DFT results

CsKTl2Br4 in P2/m
functional: r2SCAN + spin-orbit coupling
hole-band spin splitting: 0.00 meV
spin-splitting coefficient α_VB: 0.00 eV Å
conduction band spin-splitting energy: 0.00 meV
conduction-band spin-splitting coefficient α: 0.00 eV Å

Rh5GaAl4 in P4/mmm
functional: r2SCAN
per-atom electron population of the occupied Rh(4d) states: 8.5
occupied Rh 4d band center relative to the Fermi level: -3.57 eV
per-atom electron population of the occupied Ga(4s) states: 1.0
occupied Ga 4s band center relative to the Fermi level: -8.52 eV
per-atom electron population of the occupied Ga(4p) states: 2.1
occupied Ga 4p band center relative to the Fermi level: -5.05 eV

La3Zn8Ga3 in C2/m
functional: r2SCAN
interband ε_2 at 0.5 eV: 67
interband ε_2 at 0.75 eV: 53
interband ε_2 at 1 eV: 48
interband ε_2 at 1.25 eV: 41
interband ε_2 at 1.5 eV: 38
interband ε_2 at 2 eV: 26

K4ZrTe4 in P42/nmc
functional: r2SCAN+rVV10 shifted to the HSE06 gap
direct absorption onset at α = 1 μm⁻¹: 3.11 eV
calculated energy difference ΔE (absorption onset minus band gap): 0.17 eV
direct absorption onset at α = 10 μm⁻¹: 3.19 eV
direct optical absorption coefficient α at λ = 589 nm: 0.00 per μm
photovoltaic efficiency limit of a 0.5 μm film from direct optical transitions: 3.3 %

ScNiGa3 in Pnma
functional: r2SCAN
formation energy per atom: -0.55 eV/atom

Zn2CoF6 in C2/c
functional: r2SCAN+U
Néel temperature: 3.9 K
MFA critical temperature T_c: 6.2 K
Θ_CW: 2.6 K
energy span of the magnon dispersion: 1.7 meV
maximum magnon velocity: 0.28 km s⁻¹
minimum magnon velocity v_min: 0.17 km s⁻¹

Heusler LiNi2Ge
functional: r2SCAN
volume per atom: 11.1 Å3/atom

Cs2TlTiOF5 in I4mm
functional: r2SCAN
per-atom electron population of the occupied Cs(5p) states: 5.9
band center ε_5p − E_VBM of occupied Cs states: -6.53 eV
per-atom electron population of the occupied Tl(6s) states: 1.8
band center ε_6s − E_VBM of occupied Tl states: -2.33 eV
per-atom electron population of the occupied Tl(6p) states: 0.5
band center ε_6p − E_VBM of occupied Tl states: -4.03 eV

NSe2 in P1
functional: r2SCAN + spin-orbit coupling
hole-band spin splitting: 22 meV
spin-splitting coefficient α_VB: 0.44 eV Å
conduction band spin-splitting energy: 95 meV
conduction-band spin-splitting coefficient α: 0.47 eV Å

MgNb2Rh2 in P4/mbm
functional: r2SCAN
optical absorption per unit volume of a small spherical particle in water between 400 and 700 nm: 11 μm²/μm³
optical absorption per unit volume of a small spherical particle in water between 700 and 1350 nm: 4.0 μm²/μm³

CaMn3Br8 in R-3m
functional: r2SCAN+U+rVV10
electron band mass: 2.10 mₑ

TiNbSi in P-62m
functional: r2SCAN
unscreened plasma frequency: 2.15 eV
√⟨v_F²⟩: 2.31 ×10⁵ m/s
electrical resistivity times electron MFP: 25.6 ×10⁻¹⁶ Ω m²
minimum plasma frequency: 1.95 eV
highest plasma frequency ω_p in any direction: 2.25 eV
best-axis ρλ: 23.2 ×10⁻¹⁶ Ω m²

CaMgPdGa2 in Imm2
functional: r2SCAN
(ρλ)_max (worst transport axis): 11.6 ×10⁻¹⁶ Ω m²

Ca8N in Fm-3m
functional: r2SCAN
spontaneous magnetization: 0.033 T
spin polarization at E_F: -2 %

RbCuUSe4 in P21/m
functional: r2SCAN+rVV10
volume per atom: 25.9 Å3/atom

CaAu6Zn4 in P-6m2
functional: r2SCAN
interband ε_2 at 0.5 eV: 95
interband ε_2 at 0.75 eV: 70
interband ε_2 at 1 eV: 58
interband ε_2 at 1.25 eV: 37
interband ε_2 at 1.5 eV: 24
interband ε_2 at 2 eV: 12

Pt15AlSn4 in P4/mmm
functional: r2SCAN
nearest-neighbour Pt–Al distance: 2.74 Å
smallest platinum–platinum separation d_min: 2.74 Å
nearest-neighbour Pt–Sn distance: 2.83 Å

BaNiAs in Pnma
functional: r2SCAN+rVV10
bare Drude plasma energy: 2.02 eV
smallest principal value of unscreened ħω_p: 0.97 eV
lowest volume plasmon energy E_p: 10.96 eV
fraction of incident sunlight absorbed by an opaque specimen: 61 %
daylight transmission at 10 nm thickness: 46 %
spectral width of the indefinite-permittivity range: 0.17 eV

Rh2CrGa in P4/mmm
functional: r2SCAN
electric field gradient V_zz at Ga: 2.66 ×10²¹ V/m²
EFG asymmetry parameter η at the Ga site: 0.00
Ga NQCC (absolute value): 11.0 MHz
position of the highest-frequency peak in the gallium NQR spectrum: 5.50 MHz

KTl2OsBr8 in P2/m, Os-189 Moessbauer spectrometry
functional: r2SCAN+rVV10
δ(Os) relative to the ¹⁸⁹Ir source: 0.80 mm/s

CaMg3Rh4 in P4/mmm
functional: r2SCAN
bare Drude plasma energy: 5.94 eV
lowest volume plasmon energy E_p: 12.48 eV
plasmonic figure of merit −ε′/ε″ at 633 nm: 0.45
fraction of incident sunlight absorbed by an opaque specimen: 33 %
daylight transmission at 10 nm thickness: 36 %
spectral width of the indefinite-permittivity range: 0.00 eV

Cu4MnS4 in I-42m
functional: r2SCAN
d(log moment)/d(log volume): 0.76
inverse volume compressibility: 81.8 GPa

LiTl2IrO6 in C2/m
functional: r2SCAN
μ_Ir: 0.80 Bohr magnetons

Ba6Nb5S17 in P1
functional: r2SCAN+rVV10
compression modulus: 45 GPa

VCo4Ni2 in P1
functional: r2SCAN
per-atom electron population of the occupied V(3d) states: 3.9
occupied V 3d band center relative to the Fermi level: -2.75 eV
per-atom electron population of the occupied Co(3d) states: 7.8
occupied Co 3d band center relative to the Fermi level: -2.79 eV
per-atom electron population of the occupied Ni(3d) states: 8.8
occupied Ni 3d band center relative to the Fermi level: -2.40 eV

SrHf2S4 in Cmcm
functional: r2SCAN
interband ε_2 at 3 eV: 3.2
interband ε_2 at 5 eV: 6.6

K2CdP2O7 in C2/c
functional: r2SCAN
11 component of the elastic stiffness tensor in Voigt notation: 112 GPa
12 component of the elastic stiffness tensor in Voigt notation: 48.3 GPa
13 component of the elastic stiffness tensor in Voigt notation: 37.7 GPa
22 component of the elastic stiffness tensor in Voigt notation: 105 GPa
23 component of the elastic stiffness tensor in Voigt notation: 25.9 GPa
33 component of the elastic stiffness tensor in Voigt notation: 102 GPa

LaCmCl6 in P-6
functional: HSE06
calculated minimum direct band gap: 5.65 eV
bandgap calculated with spin–orbit coupling (SOC): 5.28 eV

BaAc2ZnO5 in I4/mcm
functional: r2SCAN
per-atom electron population of the occupied Ac(5f) states: 0.5
band center ε_5f − E_VBM of occupied Ac states: -1.65 eV
per-atom electron population of the occupied O(2p) states: 5.0
band center ε_2p − E_VBM of occupied O states: -1.56 eV

LiCaAlN2 in P21/c
functional: r2SCAN
ΔE(VB1–VB2): 0.00 eV

LiZnAsS4 in I-4
functional: r2SCAN
formation energy per atom: -0.64 eV/atom

MnPuO4(OH)2 in Cm
functional: r2SCAN
formation energy per atom: -1.87 eV/atom